At the HSE06 level, AlMo2Ni3 (P4/mmm) (remark: without LO-TO splitting) shows a highest zone-center phonon frequency of 341 cm-1.
At the PBEsol level, Cd2STe (R3m) (R3m order with 38% unlike pairs) shows a theoretical band gap of 0.00 eV.
At the HISS level, ScSb (P63/mmc) (B4-type starting model) shows a density of states within about 0.2 eV of the Fermi level of 0.054 states/eV per atom, a shear modulus (Hill average) of 14.00 GPa, a Young's modulus (Hill average) of 38.75 GPa, an energy relative to the rocksalt structure of 213.1 meV/atom and a Poisson's ratio (Hill average) of 0.384.
At the r2SCAN level, AlCo2Si (Fm-3m) (non-spin-polarized) shows a theoretical band gap of 0.00 eV.